r²SCAN predicts that substitutional W on the Ta site in amorphous TaN (mean value over the sites sampled) (remark: not checked against measurements; a learned potential made the glass; some hops don't start from their lowest state; some hops differ from the host atom's; sites were chosen for an easy hop of the host's atom) has a binding energy to a neighbouring Ta vacancy (positive if they attract) of -0.24 eV and an activation energy of the vacancy hop relative to Ta's own (barrier difference less binding) of 0.11 eV. PBEsol on r2SCAN geometries predicts that substitutional Ag on the Ta site in amorphous Ta4N (mean value over the sites sampled) (remark: not checked against measurements; a learned potential made the glass; sites were chosen for an easy hop of the host's atom) has a binding energy to a neighbouring Ta vacancy (positive if they attract) of 0.14 eV. PBEsol on r2SCAN geometries gives substitutional Sb on the Ta site in amorphous TaN (mean value over the sites sampled) (remark: not checked against measurements; a learned potential made the glass; some hops don't start from their lowest state; some hops differ from the host atom's; only 2 sites gave a value; sites were chosen for an easy hop of the host's atom) a binding energy to a neighbouring Ta vacancy (positive if they attract) of 1.09 eV and an activation energy of the vacancy hop relative to Ta's own (barrier difference less binding) of -2.23 eV. PBEsol on r2SCAN geometries predicts that substitutional Li on the Ta site in amorphous Ta50Si20N30 (mean value over the sites sampled) (remark: not checked against measurements; a learned potential made the glass; sites were chosen for an easy hop of the host's atom) has a binding energy to a neighbouring Ta vacancy (positive if they attract) of 0.16 eV. r²SCAN predicts that substitutional Pd on the Ta site in amorphous Ru50Ta50 (mean value over the sites sampled) (remark: not checked against measurements; a learned potential made the glass; only 2 sites gave a value; sites were chosen for an easy hop of the host's atom) has a binding energy to a neighbouring Ta vacancy (positive if they attract) of 0.03 eV and a barrier to hop into a neighbouring Ta vacancy of 1.06 eV. RPBE on r2SCAN geometries predicts that substitutional W on the Ta site in amorphous TaC (mean value over the sites sampled) (remark: not checked against measurements; a learned potential made the glass; sites were chosen for an easy hop of the host's atom) has a binding energy to a neighbouring Ta vacancy (positive if they attract) of -0.10 eV, a barrier to hop into a neighbouring Ta vacancy of 1.55 eV and an activation energy of the vacancy hop relative to Ta's own (barrier difference less binding) of 0.26 eV. RPBE on r2SCAN geometries predicts that substitutional Cu on the Ta site in amorphous Ta50C25N25 (mean value over the sites sampled) (remark: not checked against measurements; a learned potential made the glass; some hops differ from the host atom's; only 2 sites gave a value; sites were chosen for an easy hop of the host's atom) has a binding energy to a neighbouring Ta vacancy (positive if they attract) of 0.06 eV. RPBE on r2SCAN geometries gives substitutional Mo on the Ta site in amorphous Ta4N (mean value over the sites sampled) (remark: not checked against measurements; a learned potential made the glass; some hops differ from the host atom's; sites were chosen for an easy hop of the host's atom) a binding energy to a neighbouring Ta vacancy (positive if they attract) of -0.14 eV and an activation energy of the vacancy hop relative to Ta's own (barrier difference less binding) of 0.40 eV. RPBE on r2SCAN geometries predicts that substitutional Ag on the Ta site in amorphous Ta75Si25 (mean value over the sites sampled) (remark: not checked against measurements; a learned potential made the glass; sites were chosen for an easy hop of the host's atom) has a binding energy to a neighbouring Ta vacancy (positive if they attract) of 0.37 eV, a barrier to hop into a neighbouring Ta vacancy of 0.32 eV and an activation energy of the vacancy hop relative to Ta's own (barrier difference less binding) of -0.50 eV. r²SCAN predicts that substitutional Ti on the Ta site in amorphous Ta4N (mean value over the sites sampled) (remark: not checked against measurements; a learned potential made the glass; sites were chosen for an easy hop of the host's atom) has a binding energy to a neighbouring Ta vacancy (positive if they attract) of -0.07 eV. RPBE on r2SCAN geometries gives Hf on Ta's site in amorphous Ru50Ta50 (mean over sites) (remark: not checked against measurements; a learned potential made the glass; only 2 sites gave a value; sites were chosen for an easy hop of the host's atom) a binding energy to a neighbouring Ta vacancy (positive if they attract) of 0.20 eV and a barrier to hop into a neighbouring Ta vacancy of 0.53 eV. PBEsol on r2SCAN geometries predicts that substitutional Y on the Ta site in amorphous Ta4N5 (mean value over the sites sampled) (remark: not checked against measurements; a learned potential made the glass; only 2 sites gave a value; sites were chosen for an easy hop of the host's atom) has a binding energy to a neighbouring Ta vacancy (positive if they attract) of 0.21 eV, a barrier to hop into a neighbouring Ta vacancy of 1.21 eV and an activation energy of the vacancy hop relative to Ta's own (barrier difference less binding) of -0.44 eV.